In3NAs2 in P3m1, No. 156 by DFT (r2SCAN) → lattice constant a 4.054 Å, lattice constant c 10.07 Å, density 5.887 g/cm³, mean distance to the nearest neighbour 2.406 Å
HfNbN2 in P-6m2 by DFT (LDA) (remark: doubtful: it includes the strain energy of another functional's geometry) → formation energy -1.85 eV/atom
potassium sodium oxide (KNaO) in F-43m, No. 216 by PW91 → volume 18.9 Å³/atom
ordered Ba0.5Sr0.5ZrO3 in Amm2, No. 38, [010], [001] shear strain component = +4.5% by DFT (PBE) (remark: doubtful) → hole mass (harmonic mean over directions) 1.807 m_e